Within HSE06, Y on Hf's site next to Zr on Hf's site in monoclinic HfO2 [P21/c] (charge 0, spin 1/2, about C1 symmetry, nucleus: O with 3 Hf at 2.05 to 2.17 Å, 2.62 Å from the atom with the most spin) is found to have a principal ¹⁷O hyperfine value (smallest in size) of -0.19 MHz, a principal ¹⁷O hyperfine value (middle in size) of -0.33 MHz, a principal ¹⁷O hyperfine value (largest in size) of -45.3 MHz and a core-polarization part of the isotropic ¹⁷O hyperfine coupling of 12.7 MHz.